First-principles data

Calculations on an In atom (with a share of the trapped electrons; neighbours O at 2.08, 2.12, 2.12 and 2.36 Å; nearest metal Zn at 2.53 Å; 2.2 Å from the defect) at an O vacancy with one H 2.9 Å away (charge -1; as H on metal; the missing O was bonded to 2 In and 2 Ga; the metals nearest to the vacant site are Zn at 0.9 Å, In at 2.2 Å, In at 2.4 Å, Ga at 2.6 Å and Zn at 3.4 Å) in amorphous In-Ga-Zn oxide (In:Ga:Zn = 2:3:1) with LAK ΔSCF on r²SCAN geometries (remark: not checked against measurements; a learned potential made the glass; metals trap two of the electrons, and in HSE06 such forms are almost never as stable as charge +1; without the cell's charged background, about 0.2 eV higher per unit of positive charge) yield an In 3d core-level binding energy shift relative to the In average in the defect-free film of -0.52 eV.
Calculations on In-site Re (ReIn) in cubic In2O3 (charge +4, on the In site with 6 O at 2.13 to 2.23 Å, atom: In with 6 O at 2.11 to 2.48 Å, 3.5 Å from the defect) with r²SCAN ΔSCF (remark: such values missed their lab check, which had only other elements) yield an indium 3d core-electron binding energy minus its value at the same site in the defect-free lattice of 1.56 eV, an In 3d core-level binding energy shift relative to the average over In sites in the perfect crystal of 1.52 eV, an initial-state component of the indium 3d XPS chemical shift, referenced to the same crystallographic site in the defect-free host of 1.62 eV and a screening contribution to the In 3d binding-energy shift with respect to the corresponding site in the pristine crystal of -0.06 eV.
With r²SCAN ΔSCF on HSE06 geometries, we obtain for an In atom (bonded to 6 O at 2.14 to 2.37 Å; 2.9 Å from the defect's centre; 2.0 Å into the amorphous In3GaZn2O8 from the interface) at an O vacancy with added H (charge +3; 1.1 Å into the amorphous In3GaZn2O8 from the interface) in a stack of a-HfO2/a-In3GaZn2O8 stack (remark: atoms' shifts narrowly missed their lab check; one small model of the interface; includes a wider rearrangement of the stack; atoms move off their sites; the passivant doesn't stay bonded at the defect) an In 3d binding energy shift relative to the average inside the defect-free amorphous In3GaZn2O8 of 0.85 eV.
Calculations on an In atom (with a share of the trapped electrons; neighbours O at 2.11, 2.18 and 2.20 Å; nearest metal Zn at 2.90 Å; 1.57 Å from the defect) at an O vacancy (charge 0; the missing O was bonded to 2 In and 2 Zn; nearest metals In at 1.6 Å, Zn at 1.9 Å, In at 2.2 Å, Zn at 2.7 Å and In at 3.8 Å) in In-Zn-O in the amorphous phase (In:Zn at. ratio 5:1) with LAK ΔSCF on r²SCAN geometries (remark: not checked against measurements; a learned potential made the glass; it may ionize in a larger cell) yield an In 3d core-level binding energy shift relative to the In average in the defect-free film of -0.19 eV.
Calculations on an In atom (with a share of the trapped electrons; neighbours O at 2.11, 2.14, 2.17 and 2.19 Å; nearest metal In at 2.92 Å; 4.39 Å from the defect) at interstitial H (charge -1; as a hydroxyl; nearest metals Zn at 2.5 Å, Zn at 2.6 Å, Zn at 2.6 Å, In at 2.7 Å and In at 2.8 Å) in In-Zn-O in the amorphous phase (In:Zn at. ratio 2:1) with LAK ΔSCF on r²SCAN geometries (remark: not checked against measurements; a learned potential made the glass; it may ionize in a larger cell; metals trap two of the electrons, and in HSE06 such forms are almost never as stable as charge +1; without the cell's charged background, about 0.2 eV higher per unit of positive charge) yield an In 3d core-level binding energy shift relative to the In average in the defect-free film of -0.22 eV.
With r²SCAN ΔSCF, we obtain for the nearest metal to an H on metal at an O vacancy holding one H (charge +1) in a-In–Ga–Zn–O with cation ratio In:Ga:Zn = 4:1:1 (remark: not checked against measurements; a learned potential made the glass; without the cell's charged background, about 0.2 eV higher per unit of positive charge; some sites include a lasting rearrangement of the glass) an In 3d BE shift vs. the defect-free film's In mean (average of 14 In sites) of 0.19 eV, an In 3d BE shift vs. the defect-free film's In mean (lowest of 14 In sites) of -0.09 eV, an In 3d BE shift vs. the defect-free film's In mean (highest of 14 sites occupied by In) of 0.49 eV, a ΔBE(In 3d) vs. the defect-free film's In mean, avg. of the 6 sites bonded to 4 O + 1 H of 0.19 eV and a ΔBE(In 3d) vs. the defect-free film's In mean, avg. of the 8 sites bonded to 5 O + 1 H of 0.20 eV.
Calculations on an In atom (with a share of the trapped electrons; neighbours O at 2.15, 2.16, 2.23 and 2.32 Å; nearest metal Ga at 2.97 Å; 1.83 Å from the defect) at an O vacancy (charge 0; the missing O was bonded to 1 In and 2 Ga; nearest metals Ga at 1.8 Å, In at 1.8 Å, Ga at 2.6 Å, Ga at 3.3 Å and Ga at 3.3 Å) in a-In–Ga–Zn–O with cation ratio In:Ga:Zn = 1:4:1 with HSE06 ΔSCF on r²SCAN geometries (remark: not checked against measurements; a learned potential made the glass) yield an In 3d core-level binding energy shift relative to the In average in the defect-free film of -0.59 eV.
With HSE06 ΔSCF on r²SCAN geometries, we obtain for an In atom (with a share of the trapped electrons; neighbours O at 2.16, 2.21, 2.21 and 2.35 Å; nearest metal In at 3.00 Å; 1.96 Å from the defect) at an O vacancy (charge 0; the missing O was bonded to 4 In; nearest metals In at 1.7 Å, In at 2.0 Å, In at 2.5 Å, In at 2.9 Å and Zn at 3.7 Å) in a-In–Ga–Zn–O with cation ratio In:Ga:Zn = 10:1:1 (remark: not checked against measurements; a learned potential made the glass) an In 3d core-level binding energy shift relative to the In average in the defect-free film of -0.23 eV.
Calculations on an In atom (neighbours O at 2.06, 2.09, 2.11, 2.16 and 2.18 Å; nearest metal Zn at 3.07 Å) in amorphous In-Ga-Zn oxide (In:Ga:Zn = 1:3:6) (defect-free, quenched sample 8) with HSE06 ΔSCF on r²SCAN geometries (remark: not checked against measurements; a learned potential made the glass) yield an In 3d core-level binding energy shift relative to the In average in the defect-free film of 0.07 eV.
With HSE06 ΔSCF on r²SCAN geometries, we obtain for an In atom (neighbours O at 2.11, 2.12, 2.16, 2.19 and 2.20 Å; nearest metal Ga at 3.18 Å) in In-Ga-O in the amorphous phase (In:Ga at. ratio 1:5) (quenched sample no. 7, free of defects) (remark: not checked against measurements; a learned potential made the glass) an In 3d core-level binding energy shift relative to the In average in the defect-free film of -0.10 eV.
Calculations on an In atom (neighbours O at 2.08, 2.09, 2.11, 2.19 and 2.21 Å; nearest metal Zn at 2.94 Å) in a-In–Ga–Zn–O with cation ratio In:Ga:Zn = 2:1:3 (quenched sample no. 7, free of defects) with r²SCAN ΔSCF (remark: not checked against measurements; a learned potential made the glass) yield an In 3d core-level binding energy shift relative to the In average in the defect-free film of -0.33 eV.
Calculations on an In atom (with a share of the trapped electrons; neighbours O at 2.09, 2.15 and 2.32 Å; nearest metal In at 2.85 Å; 3.81 Å from the defect) at interstitial H (charge -1; as a hydroxyl; nearest metals In at 2.5 Å, In at 2.5 Å, In at 2.6 Å, In at 2.8 Å and In at 3.2 Å) in In-Ga-O in the amorphous phase (In:Ga at. ratio 3:1) with r²SCAN ΔSCF (remark: not checked against measurements; a learned potential made the glass; metals trap two of the electrons, and in HSE06 such forms are almost never as stable as charge +1; includes a lasting rearrangement of the glass; without the cell's charged background, about 0.2 eV higher per unit of positive charge) yield an In 3d core-level binding energy shift relative to the In average in the defect-free film of -0.13 eV.
Calculations on a metal with a share of the trapped electrons at an O vacancy holding one H (charge -1; with two electrons trapped on metals) in In-Ga-O in the amorphous phase (In:Ga at. ratio 2:1) with r²SCAN ΔSCF (remark: not checked against measurements; a learned potential made the glass; without the cell's charged background, about 0.2 eV higher per unit of positive charge; most sites may ionize in a larger cell; some sites aren't minima in HSE06; some sites include a lasting rearrangement of the glass; most sites are probably less stable than at charge +1) yield an In 3d BE shift vs. the defect-free film's In mean (lowest of 26 In sites) of -0.74 eV, an In 3d BE shift vs. the defect-free film's In mean (highest of 26 sites occupied by In) of -0.12 eV, a mean In 3d core-level binding-energy shift over the 3 sites bonded to 3 O (relative to the In mean in the defect-free film) of -0.54 eV, a ΔBE(In 3d) vs. the defect-free film's In mean, avg. of the 3 sites bonded to 3 O + 1 H of -0.18 eV, a mean In 3d core-level binding-energy shift over the 13 sites bonded to 4 O (relative to the In mean in the defect-free film) of -0.44 eV and a mean In 3d core-level binding-energy shift over the 4 sites bonded to 5 O (relative to the In mean in the defect-free film) of -0.45 eV.
With HSE06 ΔSCF, we obtain for an In atom (bonded to 4 O at 2.07 to 2.25 Å; 2.3 Å from the defect's centre; 5.9 Å into the amorphous InGaZnO4 from the other interface) at an O vacancy (charge +2; 6.4 Å into the amorphous InGaZnO4 from the interface) in a stack of a-Al2O3/a-InGaZnO4 stack (remark: atoms' shifts narrowly missed their lab check; one small model of the interface; includes a wider rearrangement of the stack; atoms move off their sites; the defect has rebonded away from its first site) an In 3d BE shift vs. the same atom without the defect of 0.93 eV.
With HSE06 ΔSCF, we obtain for an In atom (bonded to 6 O at 2.11 to 2.32 Å; 4.3 Å from the defect's centre; 2.1 Å into the amorphous In2O3 from the interface) at an In vacancy with added 3 H (charge +6; 3.0 Å into the amorphous In2O3 from the interface) in a stack of a-HfO2/a-In2O3 stack (remark: atoms' shifts narrowly missed their lab check; one small model of the interface; includes a wider rearrangement of the stack; an unsure alignment) an In 3d BE shift vs. the same atom without the defect of 1.08 eV.